Simulation summary

We ran r²SCAN on the (111) surface plane of Ga2SnS (space group No. 122) (remark: may be polar) and found that its surface energy per unit area is 0.58 J/m2. When RbLaI4 (space group No. 15) is calculated with r2SCAN+rVV10, the mean atomic volume is 59.3 Å3/atom. We ran r²SCAN on α-pentatantalum trisilicide (space group No. 140) and found that its equilibrium crystal shape (ECS) elongation is 1, its Wulff shape flatness is 1.182, its percentage area of the main crystallographic form in the equilibrium habit is 29 %, its weighted surface energy γ̄ (Wulff shape) is 2.53 J/m2, its formation energy of a 5-nanometer particle is -0.307 eV per atom and its particle sphericity from the Wulff construction is 0.97. When interstitial Li in Hg2CdSe3 (space group Cc) is calculated with r2SCAN+rVV10, the binding energy (BE) of one additional Li atom is 1.21 eV, the insertion voltage for a single Li atom is 1.21 V, the lattice volume expansion due to a single lithium interstitial is 15.7 Å3 and the net spin moment change of the simulation cell after inserting one lithium atom is 0.00 μB. When the (-411) surface plane of ScIn3Al8Sb12 (space group No. 1) is calculated with r²SCAN, the surface energy per unit area is 0.58 J/m2. We ran r²SCAN on TlMnTeO6 (space group P312) and found that its elastic shear modulus is 46 GPa and its Young's modulus is 118 GPa. When the (10-11) surface plane of AlIr2O6 (space group No. 150) is calculated with r²SCAN, the surface energy per unit area is 1.96 J/m2. We ran r²SCAN on ReP3 (space group Pnma) and found that its electronic part of the relative permittivity at the r²SCAN level is 21.68.